LaMg4Cu [P-62m]; r²SCAN; density 3.57 g/cm³; energy above competing phases 11 meV/atom; cohesive energy 2.57 eV/atom; states at Fermi level 0.64 per eV per atom
orthorhombic BaSnS3 [Pnma]; r2SCAN+rVV10; density 4.78 g/cm³; energy above competing phases -18 meV/atom; cohesive energy 4.33 eV/atom [experimental value: BaSnS3 (monoclinic): density = 4.14 g/cm³ (experimental)]
monoclinic TlGdW2O8 [C2/c]; r2SCAN+U; density 8.74 g/cm³; energy above competing phases -39 meV/atom
Cu2ZnSiTe3S [Cm]; r2SCAN+rVV10; density 5.52 g/cm³; energy above competing phases 45 meV/atom; cohesive energy 3.44 eV/atom
orthorhombic BaTa2O6 [Cmcm]; r²SCAN; density 8.03 g/cm³; energy above competing phases -45 meV/atom; cohesive energy 7.17 eV/atom [experimental value: BaTa2O6 (hexagonal, P6/mmm): density = 7.65 g/cm³ (experimental density)]
Co2In3 [P-3m1], no spin; r²SCAN; density 8.85 g/cm³; cohesive energy 3.19 eV/atom; states at Fermi level 1.105 per eV per atom
orthorhombic Pb7Zr3O20 [Cmmm]; r²SCAN; density 8.23 g/cm³; energy above competing phases 41 meV/atom; cohesive energy 4.84 eV/atom
SrSn3Te4 [R-3m]; r2SCAN+rVV10; density 5.97 g/cm³; cohesive energy 3.49 eV/atom